Within HSE06 on r²SCAN geometries, a Ga atom (bonded to 4 O; 3.24 Å from the defect) at interstitial H (charge -1; as H on metal; nearest metals In at 1.7 Å, Zn at 3.0 Å, Ga at 3.2 Å, Zn at 3.4 Å and Zn at 3.5 Å) in amorphous InGaZnO4 quenched at 270 K/ps (remark: such values missed their lab check; a learned potential made the glass; usually not the lowest form at this charge) is found to have a nuclear quadrupole coupling constant C_Q of ⁷¹Ga of 15.3 MHz.